Calculated properties

rhombohedral lithium scandium oxide (LiScO2) in R-3m by DFT (r2SCAN) → shear modulus μ 71 GPa, E 177 GPa
monoclinic Cu2MnFeIn2O8 in P21/m by r2SCAN+U → shear modulus μ 53 GPa, E 143 GPa
cubic titanium iron iridium silicide TiFeIrSi in F-43m by DFT (r2SCAN) → shear modulus μ 85 GPa, E 227 GPa
orthorhombic Y5Cu6 intermetallic in Cmmm by DFT (r2SCAN) → shear modulus μ 15 GPa, E 43 GPa
tetragonal ScTi2C2N in I4/mmm by DFT (r2SCAN) → shear modulus μ 185 GPa, E 442 GPa
tetragonal molybdenum chromium boride MoCrB2 in I41md by DFT (r2SCAN) → shear modulus μ 208 GPa, E 493 GPa
tetragonal technetium iron boride TcFe2B in I-4 by DFT (r2SCAN) → shear modulus μ 98 GPa, E 256 GPa
monoclinic nickel titanium nitride NiTi6N7 in C2/m by DFT (r2SCAN) → shear modulus μ 192 GPa, E 470 GPa